Simulation summary

clean (010) face of orthorhombic NiSi (Pnma, shortest axis b), Nb atom (in Cl3Nb; bonded to 3 Cl, and to 4 Si and 4 Ni of the surface) of reacted NbCl5 (split into Cl3Nb (on Ni and Si), Cl (on Si) and Cl (on Ni and Si)), adsorbed at a surface density of 0.89 × 10¹⁴ per cm² by r2SCAN ΔSCF on r2SCAN+rVV10 geometries (remark: its lab check passed, but had no case like this; the thin slab distorts; the surface is metastable, as it has a lower form; its calibration, in a metal, may not carry over; other products may be lower; less sure for a transition metal in a compound) => Nb 3d5/2 binding energy (referenced to the Fermi level, calibrated to one measured line) 203.58 eV